* 4H-SiC (P63mc), Al on C's site, on the hexagonal site of C, net spin 2 μB at charge +1 and 1 μB at charge 0: r²SCAN (remark: the same atoms are lower as another defect; the spin is unsure; such values missed their lab check) relaxation energy (charge +1, from the geometry of charge 0) 0.34 eV, Huang Rhys factor (charge +1, from the geometry of charge 0) 5.2, effective phonon energy (charge +1, along the +1/0 configuration coordinate) 57 meV, relaxation energy (charge 0, from the geometry of charge +1) 0.35 eV, Huang Rhys factor (charge 0, from the geometry of charge +1) 5.2, effective phonon energy (charge 0, along the +1/0 configuration coordinate) 59 meV
* alpha-quartz SiO2 (P3_221), Mg_Si–Li_i complex, total magnetization (μB): 2 for q = +1, 1 for q = 0: DD-r2SCAN (remark: the spin is unsure; such values missed their lab check) relaxation energy (charge +1, from the geometry of charge 0) 1.51 eV, Huang Rhys factor (charge +1, from the geometry of charge 0) 29, effective phonon energy (charge +1, along the +1/0 configuration coordinate) 45 meV, relaxation energy (charge 0, from the geometry of charge +1) 1.62 eV, Huang Rhys factor (charge 0, from the geometry of charge +1) 27, effective phonon energy (charge 0, along the +1/0 configuration coordinate) 53 meV
* CaF2 (Fm-3m), Y on Ca's site, net spin 0 μB at charge +1 and 1 μB at charge 0: HSE (remark: one charge is never the lowest (negative U); from an extrapolated curve; such values missed their lab check) relaxation energy (charge 0, from the geometry of charge +1) 1.55 eV, Huang Rhys factor (charge 0, from the geometry of charge +1) 36
* c-Si, S_Si–Se_Si complex, total magnetization (μB): 1 for q = +1, 0 for q = 0: r²SCAN (remark: depends on the cell's size; such values missed their lab check) relaxation energy (charge +1, from the geometry of charge 0) 0.01 eV, Huang Rhys factor (charge +1, from the geometry of charge 0) 0.55, effective phonon energy (charge +1, along the +1/0 configuration coordinate) 23 meV, relaxation energy (charge 0, from the geometry of charge +1) 0.01 eV, Huang Rhys factor (charge 0, from the geometry of charge +1) 0.53, effective phonon energy (charge 0, along the +1/0 configuration coordinate) 22 meV
* m-HfO2, F_O–Ti_Hf complex, at the O site with 3 Hf neighbors (average distance 2.08 Å), spin moment 1 μB in the 0 charge state and 2 μB in the -1 charge state: r²SCAN (remark: such values missed their lab check) relaxation energy (charge 0, from the geometry of charge -1) 0.82 eV, Huang Rhys factor (charge 0, from the geometry of charge -1) 14, effective phonon energy (charge 0, along the 0/-1 configuration coordinate) 48 meV, effective phonon energy (charge -1, along the 0/-1 configuration coordinate) 43 meV
* hexagonal La2O3, Sb_La, μ_tot(q = -1) = 1 μB, μ_tot(q = -2) = 0 μB, q = -2 in a metastable atomic configuration: HSE (remark: one charge is never the lowest (negative U); such values missed their lab check) relaxation energy (charge -1, from the geometry of charge -2) 1.17 eV, Huang Rhys factor (charge -1, from the geometry of charge -2) 45, effective phonon energy (charge -1, along the -1/-2 configuration coordinate) 22 meV, relaxation energy (charge -2, from the geometry of charge -1) 1.31 eV, Huang Rhys factor (charge -2, from the geometry of charge -1) 46, effective phonon energy (charge -2, along the -1/-2 configuration coordinate) 24 meV
* rutile SnO2 (P42/mnm), C on O's site, net spin 1 μB at charge +5 and 0 μB at charge +4, in a metastable form at charge +4: r²SCAN (remark: it has rearranged away from the named sites; one charge is never the lowest (negative U); the same atoms are lower as another defect; an unsure charge correction; such values missed their lab check) relaxation energy (charge +5, from the geometry of charge +4) 0.87 eV, Huang Rhys factor (charge +5, from the geometry of charge +4) 43, effective phonon energy (charge +5, along the +5/+4 configuration coordinate) 15 meV, effective phonon energy (charge +4, along the +5/+4 configuration coordinate) 16 meV
* zircon (ZrSiO4), Vac_Zr, total magnetization (μB): 1 for q = -3, 0 for q = -4: DD-r2SCAN (remark: one charge is never the lowest (negative U); such values missed their lab check) relaxation energy (charge -3, from the geometry of charge -4) 1.33 eV, Huang Rhys factor (charge -3, from the geometry of charge -4) 26, effective phonon energy (charge -3, along the -3/-4 configuration coordinate) 45 meV, relaxation energy (charge -4, from the geometry of charge -3) 1.65 eV, Huang Rhys factor (charge -4, from the geometry of charge -3) 28, effective phonon energy (charge -4, along the -3/-4 configuration coordinate) 54 meV
* wurtzite GaN, Fe_Ga–F_i complex, μ_tot(q = +1) = 3 μB, μ_tot(q = 0) = 4 μB, q = 0 in a metastable atomic configuration: r²SCAN (remark: the same atoms are lower as another defect; may be a broken-symmetry spin state; the pair isn't bound at some charges; from an extrapolated curve; such values missed their lab check) relaxation energy (charge +1, from the geometry of charge 0) 0.54 eV, Huang Rhys factor (charge +1, from the geometry of charge 0) 21
* wurtzite AlN (P63mc), Ga on Al's site next to a vacancy of Al, net spin 2 μB at charge -1 and 1 μB at charge -2: HSE (remark: such values missed their lab check) relaxation energy (charge -1, from the geometry of charge -2) 0.66 eV, Huang Rhys factor (charge -1, from the geometry of charge -2) 10, effective phonon energy (charge -1, along the -1/-2 configuration coordinate) 54 meV, relaxation energy (charge -2, from the geometry of charge -1) 0.72 eV, Huang Rhys factor (charge -2, from the geometry of charge -1) 11, effective phonon energy (charge -2, along the -1/-2 configuration coordinate) 58 meV
* BN (boron nitride) (F-43m, No. 216), substitutional copper on the boron site, spin-polarized, total moment 2 μB at charge state 0 and 1 μB at charge state -1, not the lowest-energy structure but a metastable one at charge state 0: HSE (remark: such values missed their lab check) relaxation energy (charge 0, from the geometry of charge -1) 0.38 eV, Huang Rhys factor (charge 0, from the geometry of charge -1) 4.8, effective phonon energy (charge 0, along the 0/-1 configuration coordinate) 59 meV, relaxation energy (charge -1, from the geometry of charge 0) 0.41 eV, Huang Rhys factor (charge -1, from the geometry of charge 0) 5.2, effective phonon energy (charge -1, along the 0/-1 configuration coordinate) 61 meV
* zinc-blende GaAs (F-43m), interstitial As, net spin 0 μB at charge +1 and 1 μB at charge 0, in a metastable form at charge +1: HSE (remark: such values missed their lab check) relaxation energy (charge +1, from the geometry of charge 0) 0.17 eV, Huang Rhys factor (charge +1, from the geometry of charge 0) 14, effective phonon energy (charge +1, along the +1/0 configuration coordinate) 11 meV, relaxation energy (charge 0, from the geometry of charge +1) 0.18 eV, Huang Rhys factor (charge 0, from the geometry of charge +1) 14, effective phonon energy (charge 0, along the +1/0 configuration coordinate) 12 meV
* C (Fd-3m), O_C–Vac_C complex, total magnetization (μB): 3 for q = -1, 2 for q = -2: HSE (remark: the spin is unsure; a lower electronic state was found; such values missed their lab check) relaxation energy (charge -1, from the geometry of charge -2) 0.27 eV, Huang Rhys factor (charge -1, from the geometry of charge -2) 3.9, effective phonon energy (charge -1, along the -1/-2 configuration coordinate) 68 meV, relaxation energy (charge -2, from the geometry of charge -1) 0.26 eV, Huang Rhys factor (charge -2, from the geometry of charge -1) 3.8, effective phonon energy (charge -2, along the -1/-2 configuration coordinate) 67 meV
* α-Al2O3 (R-3c), Vac_O–Vac_O complex, total magnetization (μB): 1 for q = +1, 0 for q = 0: HISS (remark: such values missed their lab check) relaxation energy (charge +1, from the geometry of charge 0) 1.25 eV, Huang Rhys factor (charge +1, from the geometry of charge 0) 20, effective phonon energy (charge +1, along the +1/0 configuration coordinate) 54 meV, relaxation energy (charge 0, from the geometry of charge +1) 1.21 eV, Huang Rhys factor (charge 0, from the geometry of charge +1) 19, effective phonon energy (charge 0, along the +1/0 configuration coordinate) 52 meV
* monoclinic ZrO2 (P21/c), Au on Zr's site, net spin 1 μB at charge 0 and 0 μB at charge -1: DD-r2SCAN (remark: one charge is never the lowest (negative U); such values missed their lab check) relaxation energy (charge 0, from the geometry of charge -1) 1.32 eV, Huang Rhys factor (charge 0, from the geometry of charge -1) 33, effective phonon energy (charge 0, along the 0/-1 configuration coordinate) 35 meV, relaxation energy (charge -1, from the geometry of charge 0) 1.49 eV, Huang Rhys factor (charge -1, from the geometry of charge 0) 35, effective phonon energy (charge -1, along the 0/-1 configuration coordinate) 38 meV
* CuAu-I ordered In0.5Ga0.5As, Rh_Ga, total magnetization (μB): 1 for q = +1, 2 for q = 0: HISS (remark: the spin is unsure; from an extrapolated curve; such values missed their lab check) relaxation energy (charge +1, from the geometry of charge 0) 0.16 eV, Huang Rhys factor (charge +1, from the geometry of charge 0) 12
* beta-Ga2O3 (C2/m), Ca on Ga's site next to a vacancy of O, on the O site with 3 Ga neighbours at a mean 1.91 Å and the Ga site with 6 O neighbours at a mean 2.00 Å, net spin 1 μB at charge +2 and 0 μB at charge +1, in a metastable form at charge +2: r²SCAN (remark: one charge would lose its carrier to a band; from an extrapolated curve; such values missed their lab check) relaxation energy (charge +2, from the geometry of charge +1) 0.36 eV, Huang Rhys factor (charge +2, from the geometry of charge +1) 6.2
* HfZrO4 (Pc), Mg on Hf's site next to interstitial H, net spin 0 μB at charge +1 and 1 μB at charge 0: DD-r2SCAN (remark: one charge is never the lowest (negative U); from an extrapolated curve; such values missed their lab check) relaxation energy (charge +1, from the geometry of charge 0) 3.34 eV, relaxation energy (charge 0, from the geometry of charge +1) 4.52 eV
* β-Si3N4 (P63/m), vacancy of N next to interstitial H, on the N site with 3 Si neighbours at a mean 1.74 Å, net spin 1 μB at charge -1 and 0 μB at charge -2, in a metastable form at charge -2: r²SCAN (remark: one charge is never the lowest (negative U); such values missed their lab check) relaxation energy (charge -1, from the geometry of charge -2) 1.03 eV, Huang Rhys factor (charge -1, from the geometry of charge -2) 18, effective phonon energy (charge -1, along the -1/-2 configuration coordinate) 50 meV, relaxation energy (charge -2, from the geometry of charge -1) 1.08 eV, Huang Rhys factor (charge -2, from the geometry of charge -1) 18, effective phonon energy (charge -2, along the -1/-2 configuration coordinate) 54 meV
* diamond-cubic Ge (Fd-3m), Bi on Ge's site next to C on Ge's site, net spin 0 μB at charge +1 and 1 μB at charge 0: DD-r2SCAN (remark: such values missed their lab check) relaxation energy (charge +1, from the geometry of charge 0) 0.32 eV, Huang Rhys factor (charge +1, from the geometry of charge 0) 17, effective phonon energy (charge +1, along the +1/0 configuration coordinate) 19 meV, effective phonon energy (charge 0, along the +1/0 configuration coordinate) 12 meV